First-principles data

With r²SCAN+U+rVV10, we obtain for LaFeSnO₅ in P2₁2₁2₁ a magnetization M of 0.00 μB/atom.

With r²SCAN+U+rVV10, we obtain for MgGeTeO6 in P321 a calculated density of 5.72 g/cm^3.

Calculations on CsRb₂NaRu₂O₈ in P3̄m1 with r2SCAN yield a magnetization M of 0.00 μB/atom.

With r2SCAN, we obtain for FeSn₄ in P4/mmm an enthalpy of formation of 0.14 eV atom⁻¹.

Calculations on Sr₃La₃CoPd₅As₆ in P31m with r2SCAN yield a calculated density of 6.93 g/cm^3, an energy relative to competing phases of 29 meV/atom, an E_coh of 4.51 eV atom⁻¹ and a density of states at the Fermi level of 0.26 per eV per atom.

Calculations on a (100)-oriented TaMoO₄ surface in I4₁md with r2SCAN yield a γ_surf of 1.09 J m-2.

Calculations on Sr4Y2(Se2)(P2Se6)Se4 in P-1 with r2SCAN yield a calculated density of 4.10 g/cm^3, an energy relative to competing phases of 108 meV/atom and an E_coh of 4.12 eV atom⁻¹.

Calculations on Fe2MoO6 in Pbcn with r²SCAN+U yield a max. atomic moment of 3.79 Bohr magnetons, a magnetization of 0.00 T and an E(lowest non-FM order) − E(FM) of -218 meV per magnetic atom.